First-principles data

Compound	Symmetry	Method	Remark	Formation energy per atom [eV atom⁻¹]
In4BiTe3	I4/mmm, No. 139	OFR2	doubtful: it includes the strain energy of another functional's geometry	-0.28